Calculated properties

Formula & Case & Method & Remark & Result \\
\hline
isolated slab with 10 metal-atom layers built from bulk ferroelectric Pca21 ZrO$_{2}$ in the (111) orientation & polarization along c, 1 F⁻ adsorbed on the positive surface and 1 O replaced by F on the negative surface per 46 Å² cell & r²SCAN+rVV10 & not checked against measurements & mean nearest-neighbor cation–anion distance in cation layer 7 from the polarization's positive face 2.148 Å; mean nearest-neighbor cation–anion distance in cation layer 8 from the polarization's positive face 2.147 Å; mean nearest-neighbor cation–anion distance in cation layer 9 from the polarization's positive face 2.146 Å; mean nearest-neighbor cation–anion distance in cation layer 10 from the polarization's positive face 2.120 Å \\
a free-standing (110) film of 8 cation layers cut from monoclinic (P21/c) Hf0.5Zr0.5O2 & Hf and Zr in alternate planes, with 3 × (O replaced by 2 F) on each face per 38 Å² cell & r²SCAN+rVV10 & not checked against measurements & average bond distance in metal layer 7 counting from the face with the higher vacuum energy 2.139 Å; average bond distance in metal layer 8 counting from the face with the higher vacuum energy 2.056 Å \\
isolated slab with 7 metal-atom layers built from bulk ferroelectric Pca21 HfO$_{2}$ in the (010) orientation & bare slab, polar direction along c & r²SCAN+rVV10 & not checked against measurements & average bond distance in metal layer 7 counting from the face with the higher vacuum energy 2.056 Å \\